Computed values

According to r2SCAN, LiNdSn (space group P63mc, hexagonal) (remark: without LO-TO splitting) has a maximum zone-center phonon frequency (no LO-TO splitting) of 403 cm-1.
At the r2SCAN level, ScNi4As2 (space group P42/mnm, tetragonal) (remark: without LO-TO splitting) shows a maximum zone-center phonon frequency (no LO-TO splitting) of 300 cm-1.
At the r2SCAN level, Sr3CaO4 (space group Cmmm) (remark: without LO-TO splitting) shows a maximum zone-center phonon frequency (no LO-TO splitting) of 464 cm-1.
At the r²SCAN+U level, Na2UF6 (space group P-3, trigonal) (remark: without LO-TO splitting) shows a maximum zone-center phonon frequency (no LO-TO splitting) of 498 cm-1.
According to r²SCAN+rVV10, CsTmS2 (space group P63/mmc, hexagonal) (remark: without LO-TO splitting) has a maximum zone-center phonon frequency (no LO-TO splitting) of 295 cm-1.
At the r²SCAN+U level, angelellite (Fe4O3(AsO4)2) (space group P-1, triclinic) (remark: without LO-TO splitting) shows a maximum zone-center phonon frequency (no LO-TO splitting) of 867 cm-1.
At the r²SCAN+U level, cavoite (CaV3O7) (remark: without LO-TO splitting) shows a maximum zone-center phonon frequency (no LO-TO splitting) of 1068 cm-1.
At the r²SCAN+U level, YFeGe2O7 (space group C2/m, monoclinic) (remark: without LO-TO splitting) shows a maximum zone-center phonon frequency (no LO-TO splitting) of 873 cm-1.